At the optB86b-vdW level, monoclinic BiZn(OH)Te2·5H2O (Cm) shows a V/N of 13.6 Å3/atom. According to r2SCAN+rVV10, LiBC (P63/mmc) (temperature: 300) has a κL along the highest-κ direction at 300 K (r2SCAN, BTE) of 132.57 W/m·K, an isotropic average of the lattice thermal conductivity tensor at 300 K without isotopic disorder (phonon Boltzmann equation, r2SCAN meta-GGA) of 111.06 W/m·K, a four-phonon scattering fraction for heat-carrying modes at 300 K from the Boltzmann transport equation with r2SCAN of 10.7 %, a thermal-conductivity-weighted median phonon mean free path at 300 K from r2SCAN BTE calculations of 43.5 nm, an a-axis lattice thermal conductivity at 300 K (r2SCAN, phonon BTE) of 132.57 W/m·K and a κph(300 K) parallel to b from the Peierls–Boltzmann equation at the r²SCAN level of 132.57 W/m·K.